Computed values

compound	case	functional	remark	change in E_ads with respect to the pristine surface (positive = less strongly bound) [eV]
SiHCl3 adsorbed at 1.3 iPr-amd nm⁻² precoverage on the Si-terminated CoSi2(111) surface	1.49 nm² cell, iPr-amd: N,N'-diisopropylacetamidinate	rev-vdW-DF2	this method missed its lab check on clean surfaces; the clean surface's cell may differ in width	-0.03